β-Si3N4 in P6_3/m, hexagonal, point defect Mn_Si | DD-RSH-CAM | distance from the Mn atom to its nearest neighbour, N (charge 0) 1.81 Å | displacement of the Mn atom from the lattice site (charge 0) 0.07 Å | distance from the Mn atom to its nearest neighbour, N (charge -1) 1.85 Å | displacement of the Mn atom from the lattice site (charge -1) 0.04 Å | distance from the Mn atom to its nearest neighbour, N (charge -2) 1.99 Å | displacement of the Mn atom from the lattice site (charge -2) 0.08 Å